DFT results

Task: estimate the DFT (PBEsol) result for tetragonal (P42/nmc) ZrO2 with N on 6.25% of the anion sites and compensating vacancies on 3.12% of the O sites (stress-free, Zr32O58N4 cell) (remark: not checked against measurements).
Answer: short lattice constant of the pseudocubic cell 5.069 Å, intermediate-length cell edge in the pseudocubic setting 5.080 Å and largest pseudocubic lattice parameter 5.140 Å

Q: What does DFT (PBEsol) give for t-ZrO2:Sc (P42/nmc) with 6.25% Sc on the cation sublattice and 1.56% charge-compensating V_O on the O sublattice (on a (111) polar-phase template at -3% epitaxial strain, in its own energetically favored orientation, one Zr30Sc2O63 quasirandom configuration) (remark: not checked against measurements; the tetragonal cell is distorted, and is tetragonal only on average)?
A: The short lattice constant of the pseudocubic cell is 5.106 Å, the intermediate-length cell edge in the pseudocubic setting is 5.113 Å and the largest pseudocubic lattice parameter is 5.246 Å.

Task: estimate the r2SCAN meta-GGA result for Al:ZrO2, monoclinic P21/c, with Al on 6.25% of cation sites, compensating V_O on 1.56% and uncompensated V_O on 1.56% of O sites (fully relaxed Zr30Al2O62 supercell, one special quasi-random structure) (remark: not checked against measurements).
Answer: short lattice constant of the pseudocubic cell 5.153 Å, intermediate-length cell edge in the pseudocubic setting 5.182 Å and largest pseudocubic lattice parameter 5.320 Å

Task: estimate the DFT-LDA result for the P21/c monoclinic phase of HfO2 with Fe dopants at 6.25% of cation sites and charge-neutralizing O vacancies at 1.56% of sites (fully relaxed Hf30Fe2O63 supercell, one special quasi-random structure) (remark: not checked against measurements).
Answer: short lattice constant of the pseudocubic cell 5.049 Å, intermediate-length cell edge in the pseudocubic setting 5.118 Å and largest pseudocubic lattice parameter 5.217 Å